First-principles data

isolated slab with 4 metal-atom layers built from bulk P21/c ZrO₂ in the (001) orientation, with 2 H2O taken up on each face per 27 Å² cell / one-shot HSE06 on r2SCAN+rVV10 orbitals and geometries (remark: not checked against measurements; sensitive to the arrangement of H; the k-mesh can miss a band edge) / χ (bulk CBM, two-surface average) 1.81 eV
unsupported (001) nanosheet comprising 6 cationic layers of antipolar Pbca-Hf₀.₅Zr₀.₅O₂, indexed on a 10.0 × 5.2 × 5.1 Å cell, Hf and Zr in alternate planes, with 2 H2O taken up on each face per 53 Å² cell / one-shot HSE06 on r2SCAN+rVV10 orbitals and geometries (remark: not checked against measurements; sensitive to the arrangement of H; the k-mesh can miss a band edge) / χ (bulk CBM, two-surface average) 1.45 eV